First-principles data

Calculations on monoclinic Hg₂AlBr₂Cl₃ [P2₁] with r2SCAN+rVV10 yield a bulk modulus B0 of 12 GPa.

Calculations on NaMg2AlB4 [P63/mmc] with DFT-r2SCAN yield a bulk modulus B0 of 89 GPa.

Calculations on monoclinic Ba₇Ca₈AgO₁₆ [Pm] with DFT-r2SCAN yield a bulk modulus B0 of 80 GPa.

Calculations on cubic HoGaO₃ [Ia-3] with DFT-r2SCAN yield a bulk modulus B0 of 169 GPa.

Calculations on monoclinic LiBiO₂(OH)₂ [P2₁/c] with r2SCAN+rVV10 yield a bulk modulus B0 of 85 GPa.

With DFT-r2SCAN, we obtain for orthorhombic Ru₄Si₃ [Pnma] a bulk modulus B0 of 253 GPa.

Calculations on ReOsAlSi2 [I4mm] with DFT-r2SCAN yield a bulk modulus B0 of 247 GPa.

Calculations on NaLi3Mg4Sb4O16 [I-42d] with DFT-r2SCAN yield a bulk modulus B0 of 103 GPa.

Calculations on monoclinic YMgAlGeO₆ [C2] with DFT-r2SCAN yield a bulk modulus B0 of 126 GPa.

With DFT-r2SCAN, we obtain for orthorhombic TiCoB₃ [Cmcm] a bulk modulus B0 of 280 GPa.

Calculations on AlSbO4 [I41md] with r2SCAN+rVV10 yield a bulk modulus B0 of 227 GPa.

Calculations on Na2ZnF4 [Fd-3m] with DFT-r2SCAN yield a bulk modulus B0 of 59 GPa.

Calculations on triclinic Ag₂CrGe₈Te₁₁ [P1] with DFT-r2SCAN yield a bulk modulus B0 of 35 GPa.

With DFT-r2SCAN, we obtain for hexagonal GeAs [P6₃/mmc] a bulk modulus B0 of 27 GPa.

Calculations on orthorhombic Ru₃Nb₅O₁₆ [Cmm2] with DFT-r2SCAN yield a bulk modulus B0 of 246 GPa.

Calculations on PbCd2HfO6 [R3] with DFT-r2SCAN yield a bulk modulus B0 of 143 GPa.

With r2SCAN+rVV10, we obtain for CO₂ phase V a bulk modulus B0 of 164 GPa. As measured, it has a bulk modulus of 136 GPa (V (partially collapsed β-cristobalite), EOS fit to 8-65 GPa data, XRD equation of state).

Calculations on tetragonal Pd₂VO₆ [P4₂/mnm] with DFT-r2SCAN yield a bulk modulus B0 of 233 GPa.

With DFT-PBEsol, we obtain for orthorhombic CaLa₂Cu₂Zn₄ [Cmmm] a bulk modulus B0 of 59 GPa.

Calculations on triclinic K₂(NO₂)(NO₃) [P1] with DFT-r2SCAN yield a bulk modulus B0 of 16 GPa.

With DFT-r2SCAN, we obtain for hexagonal RbNaDy₂O₄ [P6₃mc] a bulk modulus B0 of 89 GPa.

Calculations on rhombohedral Cs₁₀LaIr₉O₃₀ [R-3m] with DFT-r2SCAN yield a bulk modulus B0 of 54 GPa.

With DFT-r2SCAN, we obtain for monoclinic PdPtSe₂ [P2₁/c] a bulk modulus B0 of 113 GPa.

With DFT-r2SCAN, we obtain for orthorhombic CaNd₂Os₃Si₉ [Fmm2] a bulk modulus B0 of 122 GPa.